Computed values

Crystal  Symmetry  Theory  Remark  Result  measured
GdY3O6  C2  HSE06  -  calculated least direct gap 5.52 eV  -
orthorhombic ZnTa$_2$O$_6$  -  GW (G0W0@r²SCAN)  -  calculated least direct gap 5.07 eV; quasiparticle weight at valence top 0.76; quasiparticle weight at conduction bottom 0.80; calculated band gap with spin-orbit coupling 4.94 eV; calculated least direct gap with spin-orbit coupling 5.00 eV  band gap 4.36 eV
monoclinic Ca$_2$WMoO$_6$  P2$_1$/c  HSE06  -  calculated least direct gap 1.33 eV  -
tetragonal Li$_2$CaSiSe$_4$  I$\bar{4}$2m  HSE06  -  calculated least direct gap 2.74 eV; calculated band gap with spin-orbit coupling 2.72 eV  -
monoclinic Rb$_2$Tl$_2$SnCl$_6$  C2/m  HSE06  -  calculated least direct gap 3.68 eV; calculated band gap with spin-orbit coupling 3.34 eV; calculated least direct gap with spin-orbit coupling 3.45 eV  -
monoclinic Sn$_2$VI$_6$  C2/m  HSE06  -  calculated least direct gap 2.35 eV; calculated band gap with spin-orbit coupling 2.23 eV  -
triclinic Mn$_3$Fe$_4$V$_6$O$_{24}$  P$\bar{1}$  HSE06  -  calculated least direct gap 2.29 eV  -
Sr2SiSe4  P21/m  HSE06  -  calculated least direct gap 3.18 eV; calculated band gap with spin-orbit coupling 3.07 eV  -
rhombohedral ZnFe$_2$O$_4$  R3m  HSE06  -  calculated least direct gap 3.13 eV  ZnFe2O4 (spinel, Fd-3m): smallest direct gap 2.3 eV (optical)
monoclinic La$_2$ONBr  C2/m  r²SCAN  -  calculated least direct gap 2.63 eV  -
triclinic Na$_2$CaP$_2$O$_7$  P$\bar{1}$  HSE06  -  calculated least direct gap 6.97 eV; calculated band gap with spin-orbit coupling 6.92 eV  -
monoclinic K$_3$Pu$_2$TiS$_6$  C2/m  HSE06  -  calculated least direct gap 1.95 eV  -
monoclinic Ca(OH)At  C2/m  r²SCAN  -  calculated least direct gap 3.37 eV; calculated band gap with spin-orbit coupling 2.66 eV; calculated least direct gap with spin-orbit coupling 2.76 eV  -
monoclinic Au$_2$Ga$_2$Se$_3$S  C2  r²SCAN  -  calculated least direct gap 1.82 eV; calculated band gap with spin-orbit coupling 1.60 eV  -
YTiF6  Immm  HSE06  -  calculated least direct gap 3.12 eV  -
monoclinic KOsOCl$_4$  C2/m  HSE06  -  calculated least direct gap 1.54 eV  -
tetragonal Tl$_2$MoSCl$_5$  I4mm  HSE06  -  calculated least direct gap 2.11 eV  -
cubic MgTiF$_6$  Fm$\bar{3}$m  HSE06  -  calculated least direct gap 6.86 eV; calculated band gap with spin-orbit coupling 6.83 eV  -
orthorhombic SbPS$_4$  C222$_1$  HSE06  -  calculated least direct gap 2.77 eV; calculated band gap with spin-orbit coupling 2.52 eV; calculated least direct gap with spin-orbit coupling 2.66 eV  -
triclinic Sr$_2$CrPuO$_6$  P$\bar{1}$  r²SCAN+U  -  calculated least direct gap 1.31 eV; calculated band gap with spin-orbit coupling 1.42 eV  -
monoclinic Mg(IO$_3$)$_2$·4H$_2$O  P2$_1$/c  HSE06  -  calculated least direct gap 5.77 eV; calculated band gap with spin-orbit coupling 5.61 eV; calculated least direct gap with spin-orbit coupling 5.69 eV  -
C14H24Cu2O22  P-1  HSE06  -  calculated least direct gap 4.45 eV  -
cubic TiRuAl$_2$  F$\bar{4}$3m  HSE06  -  calculated least direct gap 0.86 eV; calculated band gap with spin-orbit coupling 0.85 eV  -
delta-VO(PO$_4$)  -  HSE06  -  calculated least direct gap 3.42 eV; calculated band gap with spin-orbit coupling 3.42 eV  -
orthorhombic AlScSe3  Pnma  HSE06  -  calculated least direct gap 2.64 eV; calculated band gap with spin-orbit coupling 2.56 eV  -
orthorhombic Cs$_2$Li$_2$HfSe$_4$  C222  HSE06  -  calculated least direct gap 3.74 eV; calculated band gap with spin-orbit coupling 3.39 eV; calculated least direct gap with spin-orbit coupling 3.72 eV  -
tetragonal KBa$_4$As$_3$O  I4/mcm  HSE06  -  calculated least direct gap 1.98 eV; calculated band gap with spin-orbit coupling 1.90 eV  -
trigonal Ra$_3$ZnGe$_2$O$_8$  P$\bar{3}$m1  HSE06  -  calculated least direct gap 4.79 eV; calculated band gap with spin-orbit coupling 4.59 eV; calculated least direct gap with spin-orbit coupling 4.59 eV  -
Tl2HfCl6  Fm-3m  HSE06  -  calculated least direct gap 5.25 eV; calculated band gap with spin-orbit coupling 4.90 eV; calculated least direct gap with spin-orbit coupling 4.97 eV  -
Rb3Ce2NdSe6  C2/m  r²SCAN+rVV10  4f levels left out  calculated least direct gap 0.99 eV  -
monoclinic CrTi$_2$S$_4$  C2/m  HSE06  -  calculated least direct gap 0.11 eV  -
triclinic CuS$_2$O$_7$  P$\bar{1}$  HSE06  -  calculated least direct gap 4.26 eV  -